Simulation summary

[DLPNO-CCSD(T)/CBS//B3LYP-D4 plus ωB97M-V/SMD solvation] Si–N scission by OH⁻(aq) in SiH2(NH2)-NHSiH3 (H-rich nitride/polysilazane cluster model), 3 further explicit waters, etchant at 1 mol/L, an alternative to the lowest path found, associative path (remark: this method missed its lab check; ωB97M-V's Si-N barriers are far below those from measured etch rates): effective activation Gibbs energy at 25 °C (maximum rise above the lowest preceding minimum, reactants included) = 56.3 kJ/mol
[ωB97M-V/C-PCM//B3LYP-D4] wet-etch step in which HF2⁻(aq) breaks the Si-Si bond of Si(GeH3)2(OH)-SiH3 (cluster model of SiGe), 3 further explicit waters, etchant at 1 mol/L, associative path (remark: this method missed its lab check): effective activation Gibbs energy at 25 °C (maximum rise above the lowest preceding minimum, reactants included) = 74.7 kJ/mol, base-10 logarithm of the per-bond Eyring rate in s⁻¹ at 25 °C and an etchant concentration of 1 mol L⁻¹ = -0.3
[ωB97M-V/SMD//B3LYP-D4] reaction of H3PO4 with SiF3–OSi(OH)3 (model compound for SiO2) that cleaves the Si–O linkage in aqueous solution, 3 further explicit waters, etchant at 1 mol/L, associative path (remark: this method missed its lab check): effective activation Gibbs energy at 25 °C (maximum rise above the lowest preceding minimum, reactants included) = 40.8 kJ/mol, base-10 logarithm of the per-bond Eyring rate in s⁻¹ at 25 °C and an etchant concentration of 1 mol L⁻¹ = 5.6, log_10 of the second-order transition-state theory rate constant per bond in M⁻¹ s⁻¹ (25 °C, dilute limit) = 5.6
[r2SCAN-D4/SMD//B3LYP-D4] aqueous cleavage of the Si-C bond of Si(OH)3-CH2SiH3 (a cluster model of SiC or SiCO) by water (helped by NH3), 3 further explicit waters, etchant at 1 mol/L, associative path (remark: this method missed its lab check): effective activation Gibbs energy at 25 °C (maximum rise above the lowest preceding minimum, reactants included) = 126.2 kJ/mol, base-10 logarithm of the per-bond Eyring rate in s⁻¹ at 25 °C and an etchant concentration of 1 mol L⁻¹ = -9.3
[r2SCAN-D4/SMD//B3LYP-D4] the aqueous cleavage of the Si-O bond of Si(NH2)(OH)2-OSiH3 (a cluster model of silicon oxynitride) by HF, 3 further explicit waters, etchant at 1 mol/L, an alternative to the lowest path found, associative path (remark: this method missed its lab check): effective activation Gibbs energy at 25 °C (maximum rise above the lowest preceding minimum, reactants included) = 80.7 kJ/mol
[LC-ωPBE-D3(BJ)/SMD//B3LYP-D4] silicon–oxygen bond rupture in a cluster model of P2O5–SiO2 glass, Si(OH)3-OPO(OH)2, on reaction with H3PO4 in aqueous media, 3 further explicit waters, etchant at 1 mol/L, associative path (remark: this method missed its lab check): effective activation Gibbs energy at 25 °C (maximum rise above the lowest preceding minimum, reactants included) = 28.8 kJ/mol, base-10 logarithm of the per-bond Eyring rate in s⁻¹ at 25 °C and an etchant concentration of 1 mol L⁻¹ = 7.8
[PBE0-D3(BJ)/SMD//B3LYP-D4] the aqueous cleavage of the In-As bond of In(OH)2(H2O)-AsH2 (a cluster model of InAs) by HBr, 3 further explicit waters, etchant at 1 mol/L, its parts already together, a path on which the metal first binds the new group (remark: this method missed its lab check; the metal has fewer neighbors than in many solids, so may react far more easily than its film; the metal may hold too few waters; ωB97M-V's barriers on metals are below measured ones): effective activation Gibbs energy at 25 °C (maximum rise above the lowest preceding minimum, reactants included) = 93.8 kJ/mol, per-bond log10 TST rate (rate in s⁻¹) for 1 M preassociated etchant at T = 25 °C = -3.6
[ωB97M-V/SMD//B3LYP-D4] oxidation of the Si–H bond in the SiGe cluster model Si(GeH3)3–H by H2O2 in aqueous solution, 3 further explicit waters, etchant at 1 mol/L, an alternative to the lowest path found, one-step oxidation (remark: this method missed its lab check; probably too high, as this functional overestimates saddles with a long O-O bond): effective activation Gibbs energy at 25 °C (maximum rise above the lowest preceding minimum, reactants included) = 175.8 kJ/mol